Calculated properties

## SrHf₁₂S₈ in No. 10
r2SCAN meta-GGA results
density: 9.41 g/cm³
energy above competing phases: 72 meV/atom
cohesive energy: 6.17 eV/atom
states at Fermi level: 0.15 per eV per atom